First-principles data

monoclinic NbSn2PtTe7Se in Pm, monoclinic was studied in SCAN (remark: doubtful: it includes the strain energy of another functional's geometry), where its energy of mixing from NbSn2PtTe8 and NbSn2PtSe8 in the P2/m structure equals 6.518 meV/atom.